Computed values

1. Hf3NbAl2 (space group P-3m1), V substituting for Hf (11-fold site), 1 in 18: HSE electronic DOS in a window of about ±0.4 eV centered on the Fermi energy 0.599 states/eV per atom
2. BaNb2O6 (space group Pbam): GGA-PBEsol bulk modulus 126 GPa
3. (100)-oriented Au2Cu surface (space group Pnma), 8.3 Å thick film: GGA-PBEsol average nearest-neighbor distance 2.664 Å, vertical distance between the film's topmost and bottommost nuclei 7.204 Å, minimum nearest-neighbour distance 2.619 Å
4. Fe3Pt2Pd (space group P4/mmm): GGA-PBEsol C13 164.0 GPa, C33 325.8 GPa, C44 126.8 GPa, maximum local spin moment 2.925 μB, νH 0.294, aggregate compressional wave velocity VP 5.117 km/s
5. Ni2SnSb, (010) surface slab, around 10 Å in thickness, indices relative to the ordered structure's axes: N12 computed energy gap 0.00 eV
6. Co5NiAg2 (space group Cm), neutral Co monovacancy (site 2 of 5), 24-atom simulation cell, with respect to the elemental phases: GGA-PBEsol formation energy E_f 1.44 eV
7. Mg2RuCoSb2 (space group C2/c), neutral Ru-on-Sb antisite, 24-atom cell: HSE electronic DOS in a window of about ±0.4 eV centered on the Fermi energy 0.303 states/eV per atom, electron spin polarization in an energy window around EF 20.28 %
8. V3C2 (space group P4/mbm): PET-MAD-S 1.6 (machine-learned potential) bulk modulus 246 GPa